Ir5Tl (Cmmm, no. 65) by HSE06 -> lowest zone-center optical phonon frequency (negative if imaginary) 75.04 cm-1